Simulation summary

ordered Ge0.25Si0.75O2 (No. 47) / DFT (PBEsol) / Hill-averaged shear modulus GH: 186.8 GPa / E_VRH: 457.8 GPa / Poisson's ratio (Voigt–Reuss–Hill average): 0.225 / longitudinal sound velocity vl (polycrystalline): 10.50 km/s / transverse acoustic velocity vT in polycrystalline form: 6.253 km/s